Computed values

Crystal, Method, Remark, Result
N_O in amorphous In-Ga-Zn-O (In:Ga:Zn = 5:1:6), hybrid DFT (HSE06), "a learned potential made the glass; not checked against measurements, and a related check on crystals missed", standard deviation over sites of the Fermi level at which charge states +1 and -1 have equal formation energy 0.31 eV; σ[ε(+1/-1) − EV] over sites 0.31 eV
hydrogen interstitial defect in amorphous In-Ga-Zn oxide of metal composition In:Ga:Zn = 2:3:1, HISS, "a learned potential made the glass; not checked against measurements; some of its traps are shallow in r2SCAN, and may ionise in a larger cell", "standard deviation over sites of the Fermi level at which charge states +1 and -1 have equal formation energy 0.30 eV; SD of the (+1/-1) CTL over sites, with any downhill hop taken in both charge states 0.28 eV"
O interstitial defect in a low-density amorphous InGaZnO4 network (5.53 g cm⁻³), DFT (r2SCAN), "a learned potential made the glass; not checked against measurements, and a related check on crystals missed", standard deviation over sites of the Fermi level at which charge states 0 and -2 have equal formation energy 0.23 eV; σ[ε(0/-2) − EV] over sites 0.29 eV
Cl on O's site in amorphous In-Ga-Zn oxide (In:Ga:Zn = 2:1:2), hybrid DFT (HSE06), "a learned potential made the glass; not checked against measurements; some of its traps are shallow in r2SCAN, and may ionise in a larger cell", standard deviation over sites of the Fermi level at which charge states +1 and -1 have equal formation energy 0.52 eV
hydrogen interstitial defect in amorphous In-Ga-Zn oxide of metal composition In:Ga:Zn = 3:1:2, HISS, a learned potential made the glass; not checked against measurements, standard deviation over sites of the (+1/-1) transition level (only hydride configurations counted for charge -1) 0.21 eV
hydrogen interstitial defect in amorphous In-Ga-Zn oxide of metal composition In:Ga:Zn = 4:2:3, DD-PBE0, a learned potential made the glass; not checked against measurements, standard deviation over sites of the (+1/-1) transition level (only hydride configurations counted for charge -1) 0.22 eV
chlorine substituting for oxygen in amorphous indium zinc oxide with In:Zn = 1:3, DFT (r2SCAN), "a learned potential made the glass; not checked against measurements; some sites trap no further electrons; some of its traps are shallow in r2SCAN, and may ionise in a larger cell", standard deviation over sites of the Fermi level at which charge states +1 and -1 have equal formation energy 0.41 eV
V_OH defect (one H inside an O vacancy) in amorphous Ga2O3, DD-PBE0, a learned potential made the glass; not checked against measurements, "standard deviation over sites of the Fermi level at which charge states +1 and -1 have equal formation energy 0.31 eV; SD of the (+1/-1) CTL over sites, with any downhill hop taken in both charge states 0.26 eV"